First-principles data

When the gas-phase reaction Ru(cod)(CO)3 → Ru(CO)3 + cod (cod: 1,5-cyclooctadiene) is calculated with a collision-limit estimate on CCSD(T)//PBE0-D3(BJ) with Lindemann falloff (remark: not checked against measurements), the log k upper limit (base 10, k in s⁻¹) at 300 °C and 100 Pa N₂ is -2.8.